Formula	System	Functional	Remark	Energy relative to the unstrained cell [meV/atom]
B2 MnPd	biaxially strained by -1.2% in the (001) plane	DFT-HSE06	not the ground state; doubtful	-7.846